* monoclinic HfO2 (P21/c), F on O's site next to a vacancy of O, charge 0, spin 1/2, on the O site with 4 Hf at a mean 2.20 Å and the O site with 3 Hf at a mean 2.08 Å, about C1 symmetry, nucleus: Hf with 7 O at 2.04 to 2.26 Å, 5.75 Å from the atom with the most spin: hybrid DFT (HSE06) (remark: hardly checked against measurements for such a metal; the orbital term is left out, and may be large; the isotropic part lacks core polarization) ¹⁷⁷Hf principal hyperfine coupling constant (smallest in magnitude) 16.9 MHz, intermediate-magnitude principal value of the ¹⁷⁷Hf hyperfine tensor 17.9 MHz, largest-magnitude principal value of the ¹⁷⁷Hf hyperfine tensor 18.4 MHz